First-principles data

Q: What does vdW-DF2 give for a Sc4Au2AgGa(11-20) slab [No. 166] (11.9 Å film) (remark: doubtful: it includes the strain energy of another functional's geometry)?
A: The E_surf is 0.9 J/m².

Q: What does SOGGA give for a beta-RbCrCl3(100) slab (6.0 Å film) (remark: not the ground state; doubtful: it includes the strain energy of another functional's geometry)?
A: The E_surf is 0.1 J/m².